First-principles data

transition-state theory with Eckart tunneling on r²SCAN-D4//ωB97X-D3(BJ) predicts that the gas-phase abstraction pathway from WCl5 + CH3 to WCl4 + CH3Cl (remark: not checked against measurements; strong spin-orbit coupling is left out) has a base-10 logarithm of the limiting high-pressure rate constant k∞ in cm³ molecule⁻¹ s⁻¹ at 100 °C of -11.5, a base-10 logarithm of the limiting high-pressure rate constant k∞ in cm³ molecule⁻¹ s⁻¹ at 200 °C of -11.6, a base-10 logarithm of the limiting high-pressure rate constant k∞ in cm³ molecule⁻¹ s⁻¹ at 300 °C of -11.6 and a base-10 logarithm of the limiting high-pressure rate constant k∞ in cm³ molecule⁻¹ s⁻¹ at 400 °C of -11.6.
PBEsol ΔSCF on r²SCAN+rVV10 geometries gives a surface Ti atom (bonded to 7 Si, and to F of the adsorbate; 0.2 Å above the adsorbate-free surface's top heavy atom; one of 2 alike) beside reacted XeF2 (split into Xe (on Ti) and 2 × F (on Ti)) on pristine C54 TiSi2(001) (surface coverage 0.64 nm⁻²) (remark: its lab check passed, but had no case like this; the thin slab distorts; the surface is metastable, as it has a lower form; other products may be lower) a binding energy offset of the titanium 2p3/2 photoemission peak from the substrate's own peak of 1.06 eV.